Task: estimate the DFT-LDA result for polar orthorhombic (Pca21) HfO2 with Ti on 6.25% of the cation sites ((111) film at -1% biaxial strain, one quasi-random Hf30Ti2O64 cell, single domain, axis 1 the long one and 3 along the polarization as counted from fluorite) (remark: not checked against measurements).
Answer: C11 448 GPa, C22 423 GPa, C33 401 GPa, C23 143 GPa, C13 142 GPa and C12 184 GPa

Task: estimate the r2SCAN meta-GGA result for wurtzite GaN co-doped with Mg (16.7% of cation sites) and Si (16.7% of cation sites) ((0001) film, +2% epitaxial strain, one Ga₃₂Mg₈Si₈N₄₈ SQS supercell, single-domain state) (remark: not checked against measurements).
Answer: C11 304 GPa, C12 97 GPa, C13 90 GPa, C33 317 GPa and C44 99 GPa

Task: estimate the r2SCAN+rVV10 result for Zn-substituted wurtzite Al₀.₆₇Sc₀.₃₃N, 18.8% on cation sites, with 6.25% of N sites vacant to compensate (zero external stress, random alloy modelled by one Al₂₃Sc₁₆Zn₉N₄₅ SQS, no domain walls) (remark: not checked against measurements).
Answer: C11 248 GPa, C12 136 GPa, C13 113 GPa, C33 159 GPa and C44 83 GPa

Task: estimate the HSE06 hybrid DFT result for wurtzite Zn0.67Mg0.33O with Se on 8.33% of the anion sites (stress-free, one quasi-random Zn32Mg16O44Se4 cell, single domain) (remark: not checked against measurements).
Answer: C11 190 GPa, C12 102 GPa, C13 90 GPa, C33 189 GPa and C44 44 GPa